Crystal; Symmetry; Case; Method; Remark; Minimum B-Si bond distance at the defect in the 64-site cell with one k-point [angstrom]
diamond cubic elemental silicon; Fd-3m; substitutional B dopant next to Cu in an interstitial position (B_Si–Cu_i), charge 0, C3v symmetry; PBEsol at r2SCAN's lattice; further local modes may be missing; 2.069